First-principles data

We ran HSE06 on AgO4I [I-42m] (+1% biaxial strain in the (001) plane) and found that its calculated electronic band gap is 1.74 eV. When unstrained AgO4I (I41/a) is measured, the band gap is 1.69 eV (direct).
When InAlPSb [R3m] (on the lattice of InGaPSb) is calculated with r2SCAN0, the calculated electronic band gap is 1.52 eV.
When Ti2CuAl [Cmmm] (at 2 GPa) is calculated with r²SCAN, the calculated electronic band gap is 0.00 eV.
We ran HSE06@PBE on a sheet of MgCdCl4 and found that its calculated electronic band gap is 5.51 eV.
When zinc-blende GaN [F-43m] (+3% uniaxial strain along [111]) is calculated with PBEsol, the calculated electronic band gap is 1.27 eV. Measurements on unstrained GaN (cubic, F-43m) find a band gap of 3.3 eV.
We ran HSE06 on a two-dimensional structure of Ga₄Se₃Te₃ and found that its calculated electronic band gap is 1.18 eV.
When In₂GaAlO₆ [P6̄m2, no. 187] (under 6 GPa) is calculated with HSE06@PBE, the calculated electronic band gap is 3.42 eV.
We ran PBE+D3 on InGaSb₂ [P3m1, no. 156] (-2% (0001) biaxial strain) and found that its calculated electronic band gap is 0.00 eV. Experimentally, unstrained Ga0.5In0.5Sb (alloy, F-43m) has a band gap of 0.34 eV.
When CuAu-ordered InGaP₂ [P4̄m2, no. 115] is calculated with r²SCAN, the calculated electronic band gap is 1.36 eV. When InGaP2 (phase not stated) is measured, the band gap is 1.83 eV (p-type).
When silicon dioxide [I4₁/amd, no. 141] is calculated with HSE06, the calculated electronic band gap is 8.15 eV. When SiO2 (phase not stated) is measured, the band gap is 9.0 eV (300 K).
We ran PBEsol on Al₄Te [P4₂/nmc, no. 137] and found that its calculated electronic band gap is 0.00 eV.
We ran AM05 on CdZn₇O₈ [Amm2, no. 38] (lattice fixed to that of MgZn₇O₈) and found that its calculated electronic band gap is 0.68 eV.